DFT results

Formula, Symmetry, System, Theory, Remark, Result
LiSrCuClF₅, No. 1, -, HISS, -, atomic volume 14.4 Å^3/atom
CrSbF6, R-3, +3% shear strain between [1-100] and [0001], PET-OMat-S (machine-learned potential), -, lowest optical-branch frequency at the BZ center (negative for an imaginary mode) 41.14 cm^-1
Ca₂MgSnN, No. 123, -, AM05, doubtful, electronic density of states near the Fermi level (within about 0.2 eV) 0.438 states/eV per atom
Ag2TeS, Cmc21, -, DFT-r2SCAN, -, K_0 42 GPa
Ga₄AlBN₆, No. 146, -, DFT-r2SCAN, -, lowest optical-branch frequency at the BZ center (negative for an imaginary mode) 165.7 cm^-1; direction-averaged optical dielectric constant 5.165; long-wavelength index of refraction (isotropic average) 2.273; signed birefringence (n_ε − n_ω) 0.060
NbZn, No. 11, -, optB88-vdW, doubtful: it includes the strain energy of another functional's geometry, formation energy per atom -0.03 eV atom⁻¹
AcAgOSe, No. 129, -, r2SCAN+D3(BJ), without LO-TO splitting, maximum zone-center phonon frequency (no LO-TO splitting) 430 cm^-1
HfZrSe₂Te₂, No. 164, -1% equibiaxial strain in (0001), rVV10, -, electronic density of states near the Fermi level (within about 0.2 eV) 0.276 states/eV per atom; E_strain 1.928 meV per atom; average in-plane stress (tensile positive) -0.999 GPa
Cd4BrCl7, Pm, -, MS1, -, m_e* 0.39 m_e
ScTi₃, No. 194, -, DFT-HSE06, -, atomic volume 18.8 Å^3/atom
Fe₂CoPtNi₂, No. 99, -2.4% equibiaxial strain in (110), DFT-HSE06, doubtful: it relaxed to a cell whose proportions differ from the given one's by over 8%, theoretical band gap 0.00 eV
TiVB₄, No. 71, -, DFT-PBEsol, -, atomic volume 8.0 Å^3/atom
HgZnTe2, P-4m2, -3% biaxial strain in the (001) plane, evGW@r2SCAN, -, theoretical band gap 0.94 eV
TiAuAl₂, No. 123, -, BLYP, -, electronic density of states near the Fermi level (within about 0.2 eV) 0.536 states/eV per atom; Fermi velocity averaged over the Fermi surface 4.470 10⁵ m/s
Ti₄CN₂O, No. 10, -, DFT-PBEsol, -, lowest optical-branch frequency at the BZ center (negative for an imaginary mode) 221.5 cm^-1; electron-phonon coupling strength λ 0.440; average distance an electron travels between collisions at 300 K 5.870 nm
Be₂TeS, No. 10, -, mBJ, doubtful, hole effective mass m_h* harmonically averaged over directions 0.437 m_e
PNO, P32, -, DFT-PBEsol, without LO-TO splitting, maximum zone-center phonon frequency (no LO-TO splitting) 1307 cm^-1
CsRb₂Au₃P₂, No. 166, -, GW (G0W0 from r2SCAN), -, theoretical minimum direct band gap 1.925 eV
MgAg₂GeS₄, No. 111, -, DFT-HSE06, -, theoretical minimum direct band gap 1.841 eV
La₂TeS, No. 166, -, DFT-HSE06, without LO-TO splitting, maximum zone-center phonon frequency (no LO-TO splitting) 274 cm^-1
AuMg₃Zn₂, No. 38, -, SOGGA, -, electronic density of states near the Fermi level (within about 0.4 eV) 0.244 states/eV per atom
ScNbRh₄, No. 216, -, DFT-r2SCAN, -, lowest optical-branch frequency at the BZ center (negative for an imaginary mode) -111.2 cm^-1
BeZn₃O₄, No. 115, -, DFT-PBEsol, -, theoretical minimum direct band gap 1.226 eV
KYSSe, No. 160, -, DFT-HSE06, without LO-TO splitting, maximum zone-center phonon frequency (no LO-TO splitting) 259 cm^-1